Computed values

formula & symmetry & case & theory & result \\
\hline
GdCu2Si2 & I4/mmm & (101) surface, ending in half a plane of Gd over Cu & DFT (r2SCAN) & moment within spheres of topmost atoms (Gd) 7.13 μB \\
PdSeO3 & P21/m & interstitial Pd & r2SCAN+rVV10 with HSE06 band edges & emission width at 300 K (electron capture at charge +1) 0.38 eV \\